monoclinic ZrO₂, (Oᵢ–Si(Zr)) defect complex, charge +1, spin 1/2, about C1 symmetry, nucleus: Zr with 7 O at 2.06 to 2.25 Å, 3.01 Å from the atom with the most spin
functional: PBEsol on HSE06 geometries
remark: the isotropic part lacks core polarization
⁹¹Zr anisotropic hyperfine coupling constant b (A∥ = a + 2b): -2.13 MHz